DFT results

formula; symmetry; theory; D_calc [g/cm3]; energy relative to the most stable decomposition products [meV/atom]; atomization energy per atom [eV atom⁻¹]; density of states at the Fermi level [per eV per atom]
Zn3GaAl4; R3m, rhombohedral; r2SCAN meta-GGA; 4.99; 38; 2.67; 0.33